DFT results

monoclinic Rh₂AlSi₂ (C2/m) by MGGAC => average DOS within approximately ±0.4 eV of the Fermi level 0.225 states/eV per atom
tetragonal Cs₂MgH₄ (I4/mmm), (100) biaxial strain, ε = +2.4% by PBEsol => theoretical lowest direct bandgap 3.062 eV